Calculated properties

| formula | symmetry | system | functional | remark | result |
|---|---|---|---|---|---|
| TiVO4 | Imm2 | - | PBE | - | volume 11 Å^3/atom |
| monoclinic Ba3Al2SnO8 | No. 8 | - | SevenNet-0 (machine-learned potential) | - | compression modulus 66 GPa |
| trigonal Rb3Cl2Br | No. 164 | - | PBE | - | low-frequency dielectric constant 10 |
| tetragonal La3FeAl2O9 | No. 123 | - | PBE | doubtful: the k-mesh, or the interpolation on it, may be too coarse | total magnetic moment per atom 0.2 Bohr magnetons per atom |
| orthorhombic Ag2Cu2Al | No. 71 | +1.2% biaxial strain in the (100) plane | EAM (force field) | - | volume 15 Å^3/atom |
| trigonal Ge2As2Te5 | No. 164 | P-3m1 order with 43% unlike pairs | PBEsol | - | calculated energy gap 0.0 eV |
| tetragonal BaNi2PAs | No. 107 | -0.5% biaxial strain in the (001) plane | PBEsol | - | calculated energy gap 0.0 eV |
| trigonal iron diselenide (FeSe2) | No. 164 | - | revTPSS | not the ground state | D(E) averaged from about 0.2 eV below to about 0.2 eV above EF 0.977 states/eV per atom; ⟨vF⟩ 1.964 10⁵ m/s; electron spin polarization in an energy window around EF -60.89 %; maximum site-projected spin moment 1.454 μB |
| monoclinic ordered Hf0.5Zr0.5I4 | No. 3 | - | PBE+D3(BJ) | - | volume 40 Å^3/atom |
| Ge2SbGaTe5 | P3m1 | +2.4% biaxial strain in the (0001) plane | r2SCAN | doubtful: the k-mesh, or the interpolation on it, may be too coarse | D(E) averaged from about 0.2 eV below to about 0.2 eV above EF 0.161 states/eV per atom |
| Co2AuCu3Sn6 | P312 | - | LAK | - | calculated energy gap 0.0 eV |
| monoclinic ZrSnS2Se2 | No. 5 | -1.5% uniaxial strain along [010] | optB88-vdW | - | calculated minimum direct energy gap 0.995 eV |
| MgGeO2 | P4mm | - | SCAN | doubtful: it includes the strain energy of another functional's geometry | ΔHf -1.8 eV/atom |
| monoclinic ordered Sn0.5GeSi1.5N4 | No. 12 | - | PBEsol | - | shortest center-to-vertex distance in the Si coordination polyhedron 1.772 Å; largest Si–ligand distance in the first coordination shell 1.967 Å |
| hexagonal Li2Ag | No. 191 | - | PBEsol | - | mass density 4.316 g/cm³; average nearest-neighbor distance 2.624 Å; a 4.430 Å; c lattice constant 2.757 Å; mean distance d_avg of the 14 nearest atoms from the Ag site 2.884 Å |
| K4AgAuSbAs | Cm | -0.75% biaxial strain in the (001) plane | B3PW91 | - | calculated energy gap 2.0 eV |